First-principles data

| Compound | Space group | Functional | Result |
|---|---|---|---|
| Sr2Hf7O16 | R-3 | DD-r²SCANH with spin-orbit coupling | computed band gap 7.11 eV |
| MgCd3Te4 | Amm2 | r²SCAN+rVV10 | cell volume per atom 34.3 Å3/atom |